cobalt oxide CoO2 (Pnma, No. 62) by DFT (r2SCAN) => density 5.52 g/cm³, cohesive energy 4.57 eV/atom, states at Fermi level 0.069 per eV per atom
CGe2Mn2Th2 (P42/nmc, No. 137) by DFT (r2SCAN) => density 8.51 g/cm³, energy above competing phases 214 meV/atom, cohesive energy 5.22 eV/atom, states at Fermi level 0.58 per eV per atom
copper vanadium oxide Cu4V2O9 (P1, No. 1) by DFT (r2SCAN) => density 4.55 g/cm³, cohesive energy 4.86 eV/atom
rubidium palladium antimonide Rb2PdSb2 (Cmcm, No. 63), spin polarisation off by r2SCAN+rVV10 => density 4.99 g/cm³, cohesive energy 2.91 eV/atom
Zr5Pb3C (P63/mcm) by DFT-PBE => density 9.47 g/cm³, energy above competing phases 12 meV/atom, cohesive energy 5.74 eV/atom, states at Fermi level 0.72 per eV per atom
barium gold phosphide BaAuP (P63/mmc, No. 194) by r2SCAN+rVV10 => density 7.98 g/cm³, energy above competing phases -76 meV/atom, cohesive energy 4.23 eV/atom, states at Fermi level 0.08 per eV per atom
palladium telluride Pd13Te5 (I4/m, No. 87) by DFT (r2SCAN) => density 10.47 g/cm³, energy above competing phases 32 meV/atom, cohesive energy 3.85 eV/atom, states at Fermi level 0.51 per eV per atom
BaCaCl4 (P2/c) by r2SCAN+rVV10 => density 2.97 g/cm³, cohesive energy 4.51 eV/atom
osmium oxide OsO2 (P-31m, No. 162) by DFT-PBEsol => density 11.88 g/cm³, states at Fermi level 0.82 per eV per atom; vs lab value: OsO2 (phase not stated): density 11.4 g/cm³ (tetragonal)
Y-Au compound YAu2 (Fd-3m, No. 227) by DFT-PBE => density 12.52 g/cm³, energy above competing phases 323 meV/atom, cohesive energy 3.98 eV/atom, states at Fermi level 0.91 per eV per atom
calcium nickel germanide CaNi4Ge2 (I4/mcm, No. 140) by DFT (r2SCAN) => density 7.07 g/cm³, energy above competing phases 28 meV/atom, cohesive energy 4.45 eV/atom, states at Fermi level 0.52 per eV per atom
Ti-Os-Be compound Ti2Os2Be (I4/mmm, No. 139) by r2SCAN+rVV10 => density 11.67 g/cm³, energy above competing phases 426 meV/atom, cohesive energy 6.49 eV/atom, states at Fermi level 0.72 per eV per atom
hafnium zirconium carbide Hf5Zr4C (P63/mmc, No. 194), spin polarisation off by DFT (r2SCAN) => density 9.99 g/cm³, cohesive energy 6.39 eV/atom, states at Fermi level 1.10 per eV per atom
sodium magnesium aluminum iodide NaMgAlI6 (P-1, No. 2) by DFT (r2SCAN) => density 3.88 g/cm³, energy above competing phases 42 meV/atom, cohesive energy 2.61 eV/atom
NaCl-type CeN by DFT (r2SCAN) => density 7.81 g/cm³, energy above competing phases -167 meV/atom, cohesive energy 6.08 eV/atom, states at Fermi level 0.88 per eV per atom; vs lab value: density 7.89 g/cm³ (cubic, 298 K), cohesive energy 293 kcal/mol, or 6.35 eV per atom (six-coordinate structure)
UO3 (Pm-3m) by r2SCAN+U => density 6.68 g/cm³, energy above competing phases 19 meV/atom; vs lab value: density 6.7 g/cm³ (δ, cubic)